Calculated properties

## Ir4Co, (0001) slab, about 11 Å thick ({111} on the underlying cubic axes), with Pt for the outermost Ir
GGA-PBEsol results
mean distance to the nearest neighbour: 2.586 Å
height between the outermost atoms: 8.614 Å
distance from a replaced site to the nearest atom of the rest of the film: 2.788 Å

## Hf3Si2 (P4/mbm), neutral Hf interstitial, 30-atom cell
HSEsol results
density of states within about 0.4 eV of the Fermi level: 0.366 states/eV per atom

## FrLuS2 (R-3m, No. 166)
HSE results
calculated band gap: 2.99 eV

## Ti3W3Al2 (R32), (10-10) surface, 4.1 Å film
r2SCAN+SOC results
work function: 3.85 eV

## (10-11) Be2Zr surface (P6/mmm, No. 191), 9.2 Å film
HSE results
calculated band gap: 0.00 eV

## (10-10) Ca3ZnAl3Sn2 surface (P-62m, No. 189), 12.6 Å film
GGA-PBEsol results
surface energy: 0.85 J/m2

## HfTa2NbN4 (P3m1, No. 156)
HSE results
remark: doubtful: it includes the strain energy of another functional's geometry
energy of formation: -1.32 eV/atom

## NpAs (Fm-3m, No. 225)
GGA-PBEsol results
net moment: 1.89 μB/atom

## (0001) CrPd3Cu3 surface (P63/m, No. 176), 4.4 Å film
HSE results
remark: not the ground state
density of states within about 0.2 eV of the Fermi level: 0.386 states/eV per atom
spin polarisation near the Fermi level: 23.44 %
largest spin moment on one atom: 3.842 μB

## BaSnO2 (Pmmn, No. 59)
GGA-PBEsol results
volume: 23.4 Å³/atom

## Y5Co2Si (Fmmm, No. 69), La-for-Y substitution (LaY) (5-fold site), 1 in 20
HSE results
substitution energy: -0.14 eV

## Y6FeIn2 (P-62m, No. 189)
r2SCAN+rVV10 results
density of states within about 0.4 eV of the Fermi level: 0.815 states/eV per atom
spin polarisation near the Fermi level: 25.47 %
largest spin moment on one atom: 2.656 μB

## SrCd2Ge2 (I4/mmm), Ga substituting for Ge, 1 in 10
r²SCAN results
substitution energy: -0.39 eV

## LaPd6Bi (P4/mmm, No. 123), Au-for-Pd substitution (AuPd) (next to 4 La and 8 Pd), 1 in 24
GGA-PBEsol results
substitution energy: 0.17 eV

## (100) SrScPd2Al surface (I-4m2, No. 119), 4.3 Å film
MACE-MPA-0 (machine-learned potential) results
surface energy: 0.88 J/m2

## GaAlB2P4 (Cm, No. 8), neutral P antisite on the Ga site (PGa), 32-atom cell, from the pure elements
HSE results
remark: doubtful: it includes the strain energy of another functional's geometry
defect formation energy: 2.23 eV

## ordered MnP0.25As0.75 (Pm, No. 6), Ti-for-Mn substitution (TiMn) (site 2 of 4), 1 in 16
GGA-PBEsol results
substitution energy: -0.71 eV

## BeGeAs2 (I-42d, No. 122)
MACE-MPA-0 (machine-learned potential) results
volume: 20.3 Å³/atom

## Y4Rh3Au (P4/mmm, No. 123), Hf-for-Y substitution (HfY) (13-fold site), 1 in 16
r²SCAN results
substitution energy: 0.41 eV

## Y3PtPd2Sn3 (P31m, No. 157), neutral Pt antisite on the Pd site (PtPd), 27-atom cell
GGA-PBEsol results
density of states within about 0.4 eV of the Fermi level: 0.372 states/eV per atom

## CaYCuTe3 (Cmcm, No. 63), Ba-for-Y substitution (BaY), 1 in 6
r²SCAN results
lattice constant a: 4.284 Å
lattice constant b: 14.21 Å
lattice constant c: 11.63 Å
mean distance from the doped site to its 6 nearest neighbours: 3.304 Å
change in volume per atom: 2.874 %

## CaGeO3 perovskite (Pnma), V substituting for Ge, 1 in 8
AM05 results
remark: doubtful: it includes the strain energy of another functional's geometry
substitution energy: -1.95 eV

## (010) Mg2Au3Ag3 surface (Immm, No. 71), 9.6 Å film
optB88-vdW results
work function: 4.60 eV

## (11-20) CdZn3S2Te2 surface (P3m1, No. 156), 10.3 Å film
HSE results
ionization energy: 5.84 eV